{"formula": "CaPd2As2 (calcium palladium arsenide)", "sg": "I4/mmm", "xc": "r2SCAN", "300 K resistivity of 8-nm-wide square nanowires from r2SCAN, corrected for spin-orbit interaction where applicable [μΩ·cm]": 26.8, "electron transport relaxation time τ_tr at room temperature (Drude model, r2SCAN, incl. any SOC correction) [fs]": 7.5, "r2SCAN Ziman electron-phonon resistivity at 77 K, SOC-corrected where applicable [μΩ·cm]": 5.53, "unscreened plasma frequency ω_p from the r²SCAN functional [eV]": 4.96, "r2SCAN phonon-limited temperature coefficient of resistivity α at room temperature with any correction for spin-orbit coupling [% per K]": 0.346, "ρ_max/ρ_min over directions (r2SCAN, SOC-corrected where applicable)": 2.35}
{"formula": "La3Cu2Ge4 (lanthanum copper germanide)", "sg": "C2/m", "xc": "r2SCAN", "300 K resistivity of 8-nm-wide square nanowires from r2SCAN, corrected for spin-orbit interaction where applicable [μΩ·cm]": 67.0, "τ_Drude(300 K) [fs]": 9.8, "r2SCAN Ziman electron-phonon resistivity at 77 K, SOC-corrected where applicable [μΩ·cm]": 12.45, "unscreened plasma frequency ω_p from the r²SCAN functional [eV]": 2.69, "r2SCAN phonon-limited temperature coefficient of resistivity α at room temperature with any correction for spin-orbit coupling [% per K]": 0.353, "ρ_max/ρ_min over directions (r2SCAN, SOC-corrected where applicable)": 4.25}
{"formula": "Nb2CdC (niobium cadmium carbide)", "sg": "P6_3/mmc", "xc": "r2SCAN", "300 K resistivity of 8-nm-wide square nanowires from r2SCAN, corrected for spin-orbit interaction where applicable [μΩ·cm]": 68.8, "electron transport relaxation time τ_tr at room temperature (Drude model, r2SCAN, incl. any SOC correction) [fs]": 13.3, "r2SCAN Ziman electron-phonon resistivity at 77 K, SOC-corrected where applicable [μΩ·cm]": 6.68, "r²SCAN intraband plasma frequency with spin-orbit coupling correction, if any [eV]": 2.70, "r2SCAN phonon-limited temperature coefficient of resistivity α at room temperature with any correction for spin-orbit coupling [% per K]": 0.387, "ρ_max/ρ_min over directions (r2SCAN, SOC-corrected where applicable)": 1.28}
{"formula": "Ti3CSe", "sg": "Cmcm", "xc": "r2SCAN", "300 K resistivity of 8-nm-wide square nanowires from r2SCAN, corrected for spin-orbit interaction where applicable [μΩ·cm]": 69.7, "electron transport relaxation time τ_tr at room temperature (Drude model, r2SCAN, incl. any SOC correction) [fs]": 12.9, "r2SCAN Ziman electron-phonon resistivity at 77 K, SOC-corrected where applicable [μΩ·cm]": 6.28, "r²SCAN intraband plasma frequency with spin-orbit coupling correction, if any [eV]": 2.47, "r2SCAN phonon-limited temperature coefficient of resistivity α at room temperature with any correction for spin-orbit coupling [% per K]": 0.409, "ρ_max/ρ_min over directions (r2SCAN, SOC-corrected where applicable)": 1.86}
{"formula": "LaCuGe2 (lanthanum copper germanide)", "sg": "Cmcm", "xc": "r2SCAN", "300 K resistivity of 8-nm-wide square nanowires from r2SCAN, corrected for spin-orbit interaction where applicable [μΩ·cm]": 56.5, "electron transport relaxation time τ_tr at room temperature (Drude model, r2SCAN, incl. any SOC correction) [fs]": 10.4, "r2SCAN Ziman electron-phonon resistivity at 77 K, SOC-corrected where applicable [μΩ·cm]": 6.94, "r²SCAN intraband plasma frequency with spin-orbit coupling correction, if any [eV]": 3.59, "r2SCAN phonon-limited temperature coefficient of resistivity α at room temperature with any correction for spin-orbit coupling [% per K]": 0.350, "ρ_max/ρ_min over directions (r2SCAN, SOC-corrected where applicable)": 2.46}
{"formula": "Mo2C (molybdenum carbide)", "sg": "P-31m", "xc": "r2SCAN", "300 K resistivity of 8-nm-wide square nanowires from r2SCAN, corrected for spin-orbit interaction where applicable [μΩ·cm]": 58.7, "electron transport relaxation time τ_tr at room temperature (Drude model, r2SCAN, incl. any SOC correction) [fs]": 4.6, "Ziman resistivity ρ_e-ph at T = 77 K [μΩ·cm]": 6.64, "r²SCAN intraband plasma frequency with spin-orbit coupling correction, if any [eV]": 4.70, "r2SCAN phonon-limited temperature coefficient of resistivity α at room temperature with any correction for spin-orbit coupling [% per K]": 0.391, "ρ_max/ρ_min over directions (r2SCAN, SOC-corrected where applicable)": 1.03}
{"formula": "LiBa2Cu", "sg": "P63/mmc", "xc": "r2SCAN", "300 K resistivity of 8-nm-wide square nanowires from r2SCAN, corrected for spin-orbit interaction where applicable [μΩ·cm]": 86.5, "electron transport relaxation time τ_tr at room temperature (Drude model, r2SCAN, incl. any SOC correction) [fs]": 17.1, "r2SCAN Ziman electron-phonon resistivity at 77 K, SOC-corrected where applicable [μΩ·cm]": 13.89, "unscreened plasma frequency ω_p from the r²SCAN functional [eV]": 2.13, "r2SCAN phonon-limited temperature coefficient of resistivity α at room temperature with any correction for spin-orbit coupling [% per K]": 0.345, "ρ_max/ρ_min over directions (r2SCAN, SOC-corrected where applicable)": 1.00}
{"formula": "Ca-Pd-In compound Ca2Pd2In", "sg": "C2/c", "xc": "r2SCAN", "300 K resistivity of 8-nm-wide square nanowires from r2SCAN, corrected for spin-orbit interaction where applicable [μΩ·cm]": 39.5, "electron transport relaxation time τ_tr at room temperature (Drude model, r2SCAN, incl. any SOC correction) [fs]": 28.1, "r2SCAN Ziman electron-phonon resistivity at 77 K, SOC-corrected where applicable [μΩ·cm]": 3.85, "r²SCAN intraband plasma frequency with spin-orbit coupling correction, if any [eV]": 2.95, "r2SCAN phonon-limited temperature coefficient of resistivity α at room temperature with any correction for spin-orbit coupling [% per K]": 0.349, "ρ_max/ρ_min over directions (r2SCAN, SOC-corrected where applicable)": 2.43}
{"formula": "MgZr5Ru6", "sg": "P-3m1", "case": "spin-orbit: if heavy", "xc": "r2SCAN", "300 K resistivity of 8-nm-wide square nanowires from r2SCAN, corrected for spin-orbit interaction where applicable [μΩ·cm]": 27.6}
{"formula": "TiGaAl2", "sg": "P4/mmm", "case": "spin-orbit: if heavy", "xc": "r2SCAN", "300 K resistivity of 8-nm-wide square nanowires from r2SCAN, corrected for spin-orbit interaction where applicable [μΩ·cm]": 25.3}
{"formula": "Cr3Si-type V3As", "xc": "r2SCAN", "300 K resistivity of 8-nm-wide square nanowires from r2SCAN, corrected for spin-orbit interaction where applicable [μΩ·cm]": 101.6, "electron transport relaxation time τ_tr at room temperature (Drude model, r2SCAN, incl. any SOC correction) [fs]": 12.6, "r2SCAN Ziman electron-phonon resistivity at 77 K, SOC-corrected where applicable [μΩ·cm]": 5.51, "r²SCAN intraband plasma frequency with spin-orbit coupling correction, if any [eV]": 2.27, "r2SCAN phonon-limited temperature coefficient of resistivity α at room temperature with any correction for spin-orbit coupling [% per K]": 0.408, "ρ_max/ρ_min over directions (r2SCAN, SOC-corrected where applicable)": 1.00}
{"formula": "Ru3Al2Si (ruthenium aluminum silicide)", "sg": "Immm", "case": "spin-orbit: if heavy", "xc": "r2SCAN", "300 K resistivity of 8-nm-wide square nanowires from r2SCAN, corrected for spin-orbit interaction where applicable [μΩ·cm]": 14.3}
{"formula": "BaNi2Ge (barium nickel germanide)", "sg": "Pmmn", "xc": "r2SCAN", "300 K resistivity of 8-nm-wide square nanowires from r2SCAN, corrected for spin-orbit interaction where applicable [μΩ·cm]": 18.7, "electron transport relaxation time τ_tr at room temperature (Drude model, r2SCAN, incl. any SOC correction) [fs]": 20.4, "r2SCAN Ziman electron-phonon resistivity at 77 K, SOC-corrected where applicable [μΩ·cm]": 3.59, "unscreened plasma frequency ω_p from the r²SCAN functional [eV]": 3.49, "r2SCAN phonon-limited temperature coefficient of resistivity α at room temperature with any correction for spin-orbit coupling [% per K]": 0.353, "ρ_max/ρ_min over directions (r2SCAN, SOC-corrected where applicable)": 15.93}
{"formula": "LaZnC", "sg": "C2/m", "xc": "r2SCAN", "300 K resistivity of 8-nm-wide square nanowires from r2SCAN, corrected for spin-orbit interaction where applicable [μΩ·cm]": 67.9, "electron transport relaxation time τ_tr at room temperature (Drude model, r2SCAN, incl. any SOC correction) [fs]": 4.7, "Ziman resistivity ρ_e-ph at T = 77 K [μΩ·cm]": 13.34, "r²SCAN intraband plasma frequency with spin-orbit coupling correction, if any [eV]": 3.69, "r2SCAN phonon-limited temperature coefficient of resistivity α at room temperature with any correction for spin-orbit coupling [% per K]": 0.366, "ρ_max/ρ_min over directions (r2SCAN, SOC-corrected where applicable)": 3.03}
{"formula": "MgSc2S3 (magnesium scandium sulfide)", "sg": "I4/mmm", "case": "spin-orbit: if heavy", "xc": "r2SCAN", "300 K resistivity of 8-nm-wide square nanowires from r2SCAN, corrected for spin-orbit interaction where applicable [μΩ·cm]": 40.7}
{"formula": "Zr2Mo2C3 (zirconium molybdenum carbide)", "sg": "R-3m", "case": "spin-orbit: if heavy", "xc": "r2SCAN", "300 K resistivity of 8-nm-wide square nanowires from r2SCAN, corrected for spin-orbit interaction where applicable [μΩ·cm]": 42.5}